DFT results

Ba<sub>2</sub>Bi<sub>2</sub>O<sub>7</sub> (Imma, No. 74)
functional: r2SCAN
distance to the next valence band: 0.06 eV

K<sub>2</sub>SeS<sub>2</sub> (Cmc2<sub>1</sub>, No. 36)
functional: r2SCAN+rVV10
distance to the next valence band: 0.20 eV

LaSF (P4/nmm, No. 129)
functional: r2SCAN
distance to the next valence band: 0.00 eV

BaYCuTe<sub>3</sub> (Cmcm, No. 63)
functional: r2SCAN+rVV10
distance to the next valence band: 0.01 eV

Na₃Pr₂SmSe₆ (No. 12)
functional: r2SCAN+rVV10
distance to the next valence band: 0.00 eV

Ba<sub>2</sub>ZrTiS<sub>6</sub> (R-3m, No. 166)
functional: r2SCAN
distance to the next valence band: 0.09 eV

Li<sub>3</sub>BP<sub>2</sub>O<sub>8</sub> (P-1, No. 2)
functional: r2SCAN
distance to the next valence band: 0.00 eV

BaZn<sub>2</sub>H<sub>6</sub> (C2/m, No. 12)
functional: r2SCAN
distance to the next valence band: 0.95 eV

C<sub>22</sub>H<sub>30</sub>O<sub>6</sub>S<sub>2</sub> (P-1, No. 2)
functional: r2SCAN+rVV10
distance to the next valence band: 0.82 eV

Rb<sub>2</sub>GeCl<sub>2</sub>F<sub>4</sub> (C2/m, No. 12)
functional: r2SCAN
distance to the next valence band: 0.00 eV

C<sub>12</sub>H<sub>22</sub>Br<sub>2</sub> (C2/c, No. 15)
functional: r2SCAN+rVV10
distance to the next valence band: 0.25 eV

Rb<sub>2</sub>Ag<sub>2</sub>ThSe<sub>4</sub> (C2/m, No. 12)
functional: r2SCAN+rVV10
distance to the next valence band: 0.44 eV

C<sub>9</sub>H<sub>10</sub>ClNO (P-1, No. 2)
functional: r2SCAN+rVV10
distance to the next valence band: 0.00 eV

Ba<sub>4</sub>P<sub>2</sub>O (Cmce, No. 64)
functional: r2SCAN+rVV10
distance to the next valence band: 0.06 eV

Zn<sub>2</sub>O(SO<sub>4</sub>) (C2/m, No. 12)
functional: r2SCAN
distance to the next valence band: 0.11 eV

TbDyCu2O4 (P-3m1)
functional: r2SCAN
distance to the next valence band: 0.00 eV

LiZnSb (F-43m, No. 216)
functional: r2SCAN
distance to the next valence band: 0.00 eV

RbTl<sub>2</sub>Ga<sub>3</sub>F<sub>12</sub> (R-3m, No. 166)
functional: r2SCAN
distance to the next valence band: 0.02 eV

cadmium hexacyanoosmate(II) (Cd₂Os(CN)₆) (P3̄1m)
functional: r2SCAN
distance to the next valence band: 0.00 eV

C<sub>14</sub>H<sub>15</sub>ClN<sub>2</sub>O (P-1, No. 2)
functional: r2SCAN+rVV10
distance to the next valence band: 0.02 eV

CsLiTl<sub>2</sub>Cl<sub>8</sub> (R32, No. 155)
functional: r2SCAN+rVV10
distance to the next valence band: 0.00 eV

TeSe<sub>2</sub> (P-3m1, No. 164)
functional: r2SCAN+rVV10
distance to the next valence band: 0.84 eV

C<sub>7</sub>H<sub>8</sub>BiBr<sub>3</sub>Te (P2<sub>1</sub>/c, No. 14)
functional: r2SCAN+rVV10
distance to the next valence band: 0.00 eV

Sn<sub>2</sub>Ge<sub>2</sub>O<sub>7</sub> (P-1, No. 2)
functional: r2SCAN
distance to the next valence band: 0.02 eV